magnesium metastannate (#160), +2% biaxial strain in the (0001) plane by rev-vdW-DF2 => lattice strain Δd/d0 of the (0001) planes -2.583 %
CaBi₂SnO₆ (#148), +0.75% biaxial strain in the (0001) plane by PBE => lattice strain Δd/d0 of the (0001) planes -0.291 %
CrVS₄ (#187), +1.5% biaxial strain in the (0001) plane by PBE+D3(BJ) => lattice strain Δd/d0 of the (0001) planes -0.625 %
MoNbS₄ (#187), +2.4% biaxial strain in the (0001) plane by PBE+D3(BJ) => lattice strain Δd/d0 of the (0001) planes -0.531 %
In₂Ga₂SSe₃ (#160), -0.8% biaxial strain in the (0001) plane by PBE+D3(BJ) => lattice strain Δd/d0 of the (0001) planes 0.566 %
4H-silicon carbide, -1.5% biaxial strain in the (0001) plane by PBE => lattice strain Δd/d0 of the (0001) planes 0.294 %
Cu₂AsCl (#156), -1% biaxial strain in the (0001) plane by PBEsol => lattice strain Δd/d0 of the (0001) planes 0.775 %
bismuth nickelate (#161), +0.8% biaxial strain in the (0001) plane by PBEsol => lattice strain Δd/d0 of the (0001) planes -0.863 %
YMn₃Nb₃Ge₆ (#183), -1.6% biaxial strain in the (0001) plane by PBEsol => lattice strain Δd/d0 of the (0001) planes 0.871 %
gallium(III) phosphide (#166), +3.6% biaxial strain in the (0001) plane by PBEsol => lattice strain Δd/d0 of the (0001) planes -1.050 %
MgZnO₂ (#156), -3% biaxial strain in the (0001) plane by PBEsol => lattice strain Δd/d0 of the (0001) planes 3.140 %
Zn₂SSe (#156), +4.5% biaxial strain in the (0001) plane by PBEsol => lattice strain Δd/d0 of the (0001) planes -2.723 %
Si₂GeSn (#156), +3% biaxial strain in the (0001) plane by PBE => lattice strain Δd/d0 of the (0001) planes -0.904 %
Ge2SbInTe5 (P3m1), -1.2% biaxial strain in the (0001) plane by r2SCAN+rVV10 => lattice strain Δd/d0 of the (0001) planes 1.627 %
Mg₆ZnS₇ (#166), -0.75% biaxial strain in the (0001) plane by PBE => lattice strain Δd/d0 of the (0001) planes 0.404 %
GeBi₂Sb₂Te₇ (#164), -2.4% biaxial strain in the (0001) plane by rev-vdW-DF2 => lattice strain Δd/d0 of the (0001) planes 2.686 %